DFT results

crystal  system  method  remark  energy relative to the polar o-phase (Pca2_1) [meV per formula unit]
La-doped m-Hf0.75Zr0.25O2 (P21/c), 6.25 cat% La, with 1.56% compensating O vacancies  fully relaxed, single Hf23Zr7La2O63 SQS  LDA  not checked against measurements  -18.3
antipolar orthorhombic (Pbca) ZrO2 with Mg on 3.12% of the cation sites, compensating vacancies on 1.56% of the O sites and uncompensated vacancies on 3.12% of the O sites  stress-free, one quasi-random Zr31MgO61 cell  HSE06 on r²SCAN+rVV10 geometries  not checked against measurements  -3.9